First-principles data

- Ca3MgN (P2_1/m): r²SCAN formation energy -0.5 eV atom⁻¹
- Eu2Pd6P3 (P-62m): r2SCAN+rVV10 formation energy -0.9 eV atom⁻¹
- Na2AcCmTe4 (I-4m2): r²SCAN formation energy -1.6 eV atom⁻¹
- Mn5H2F8 (Pmn2_1): r2SCAN+U formation energy -2.3 eV atom⁻¹
- CrWO4 (C2/m): r2SCAN+U formation energy -2.2 eV atom⁻¹
- Ta3Co2Be (Fd-3m): r²SCAN formation energy -0.1 eV atom⁻¹
- Na2CuAu3 (R-3m): r²SCAN formation energy -0.3 eV atom⁻¹
- Tl4HgTe3 (I4/mcm): r2SCAN+rVV10 formation energy -0.3 eV atom⁻¹